First-principles data

GaAlS₃ (Cc) / r2SCAN meta-GGA / lattice constant a 11.26 Å / lattice parameter b 6.465 Å / lattice constant c 7.032 Å / crystal density 2.929 g/cc / nearest-neighbor distance averaged over all atoms 2.230 Å / conventional unit cell angle β 121.3 °
Ag₈S (Immm) / GGA-PBEsol / N(E) within ~0.2 eV of E_F 0.190 states/eV per atom
HfLiTeSe (R3m), at 8 GPa / GGA-PBE / N(E) within ~0.2 eV of E_F 0.386 states/eV per atom / ⟨v_F⟩ 5.485 10⁵ m/s
CO₂ (P6₂22) / rVV10 / calculated direct gap E_g,dir 6.347 eV